DFT results

Interstitial C at the C core of the Frank partial of vacancy type in hexagonal SiC (space group P6₃mc, #186) (4H polytype, b = 1/4[0001], u = ⟨11-20⟩, stacking-fault plane (0001), lowest-energy core model found, linear defect density 1 per 12.3 Å) was studied in dielectric-dependent r2SCAN hybrid on r2SCAN geometries (remark: the same calculation in r2SCAN missed its lab check in Si; the core shifts or is rebuilt, so it depends on the defects' spacing; may include the metastable core's own relaxation), where its defect–dislocation interaction energy at defect charge q = 0, with attraction counted as positive equals 5.03 eV.

Within dielectric-dependent r2SCAN hybrid on r2SCAN geometries, Mn_Ga at the As core of the perfect 60° dislocation in cubic GaAs (space group F4̄3m, #216) (Burgers vector 1/2⟨110⟩, line along ⟨110⟩, glide plane (111), core structure: glide set, with a 5/7 ring and a single period, one defect per 16.0 Å of line) (remark: the same calculation in r2SCAN missed its lab check in Si; includes the potential of a charged line, which depends on the cell) is found to have a defect–dislocation interaction energy at defect charge q = -1, with attraction counted as positive of 0.61 eV.

Mn interstitial at the 90° Shockley partial dislocation in cubic Si (space group Fd3̄m, #227) (Burgers vector 1/6⟨112⟩, line along ⟨110⟩, glide plane (111), core structure: glide set, with the single-period reconstruction, one defect per 15.4 Å of line) was studied in HSE06 on r2SCAN geometries (remark: the same calculation in r2SCAN missed its lab check; the clean core has a lower form, which was corrected for), where its defect–dislocation interaction energy at defect charge q = +1, with attraction counted as positive equals 0.50 eV and its defect–dislocation interaction energy at defect charge q = 0, with attraction counted as positive equals 0.46 eV.